Computed values

formula  space group  system  theory  remark  maximum atom-resolved spin moment [μ_B]  lab value
MnSb2F12  -  2D sheet  DFT (PBEsol)  -  4.138  -
CrBr3 (chromium(III) bromide)  -  2D sheet  DFT (PBEsol)  -  2.850  -
CoLiF4 (010)  P2_1/c  7.2 Å thick  hybrid DFT (HSE06)  not the ground state  3.050  -
Zn2SnGeN4  Pc  neutral N vacancy (site 4 of 4), 32-atom cell  DFT (r2SCAN)  -  0.092  -
CdCl2-type cobalt dichloride  -  -  hybrid DFT (HSE06)  -  2.669  ordered moment 3.1 μB (rhombohedral, for Co, neutron diffraction)
VCrO3  R32  -  DFT (PBE)  -  2.186  -
IrNa4O4 (001)  I4/m  7.1 Å thick  DFT (r2SCAN)  doubtful  1.742  -
Li2MnN2  P-3m1  -  DFT-LDA  -  2.982  -
pre-perovskite PbTiO3  I4/m  In substituting for Pb, 1 in 8  DFT (PBE)  doubtful  0.104  -
CuSiO3 (copper(II) metasilicate)  Pmma  2D sheet, number of layers: 2  DFT-LDA  not the ground state  0.000  -
B2 CoFe  Pm-3m  -  revPBE  -  2.928  ordered moment 2.9 μB (for Fe)
Mn2Co21B6  Fm-3m  Fe substituting for Co (12-fold site), 1 in 21  DFT (PBEsol)  -  2.582  -